First-principles data

Q: What does PBEsol give for YSeO₃F (space group #14)?
A: The cell volume per atom is 13.2 Å³/atom.

Task: estimate the MACE-MPA-0 (machine-learned potential) result for Mn2Pt6Ni (space group Fmmm) (remark: not the ground state).
Answer: cell volume per atom 14.8 Å³/atom

Q: What does SevenNet-l3i5 (machine-learned potential) give for FeGaAl (space group #107)?
A: The cell volume per atom is 13.0 Å³/atom.

Q: What does PBEsol give for KFeAgF₆ (space group #5)?
A: The cell volume per atom is 16.8 Å³/atom.